K$_3$InP$_2$ [Ibam] by sX-LDA => calculated direct band gap 0.994 eV
PtCu3Ag2 [P-3m1] by r2SCAN => density ρ 11.74 g/cm3, average nearest-neighbour interatomic distance 2.674 Å, a-axis lattice constant 2.749 Å, c lattice constant 12.99 Å, Pt-site bond length averaged over the 12 nearest neighbours 2.695 Å
LiInSe$_2$ [P-4m2] by r2SCAN => orientationally averaged effective hole mass (harmonic average) 0.488 m0
Pd2AgGa2 [P-3m1] by r2SCAN => density ρ 8.992 g/cm3, average nearest-neighbour interatomic distance 2.530 Å, a-axis lattice constant 4.398 Å, c lattice constant 5.072 Å, Pd-site bond length averaged over the 8 nearest neighbours 2.636 Å